DFT results

Crystal & Space group & System & Method & Remark & Result \\
\hline
GaAs & F-43m & Ge on Ga's site at the As core of the 30° Shockley partial, Burgers vector 1/6⟨112⟩, line along ⟨110⟩, glide plane (111), core structure: glide set, with its core atoms paired along the line, one defect per 16.0 Å of line & HSE06 on r2SCAN geometries & the same calculation in r2SCAN missed its lab check in Si; only the best place tried, as it's hardly bound or is repelled; includes the potential of a charged line, which depends on the cell & binding energy to the dislocation (positive if they attract, charge +1) 0.02 eV \\
Si & Fd3̄m & He interstitial at the perfect screw dislocation, Burgers vector 1/2⟨110⟩, line along ⟨110⟩, core structure: glide set, reconstructed with a double period, one defect per 15.4 Å of line & HSE06 on r2SCAN geometries & the same calculation in r2SCAN missed its lab check; the clean core has a lower form, which was corrected for & binding energy to the dislocation (positive if they attract, Fermi level 0.22 eV above the valence band) 0.61 eV; binding energy to the dislocation (positive if they attract, Fermi level 0.95 eV above the valence band) 0.61 eV \\
BAs & F4̄3m & As-site N at the 30° B-core Shockley partial, Burgers vector 1/6⟨112⟩, line along ⟨110⟩, glide plane (111), core structure: glide set, with its core atoms paired along the line, one defect per 13.5 Å of line & HSE06 on r2SCAN geometries & the same calculation in r2SCAN missed its lab check in Si & binding energy to the dislocation (positive if they attract, charge 0) 0.76 eV \\
SiC & P6₃mc & Ta dopant on the Si sublattice at the C core of the 90° Shockley partial on the basal plane, 4H polytype, Burgers vector 1/3⟨1-100⟩, line along ⟨11-20⟩, glide plane (0001), core structure: glide set, with the double-period reconstruction, one defect per 12.3 Å of line & r²SCAN & this method missed its lab check in Si; an electronic state is unsure & binding energy to the dislocation (positive if they attract, Fermi level at mid-gap, charge -1 at the core and +1 in the bulk) 1.28 eV; binding energy to the dislocation (positive if they attract, charge +1) 0.86 eV; binding energy to the dislocation (positive if they attract, charge 0) 1.52 eV \\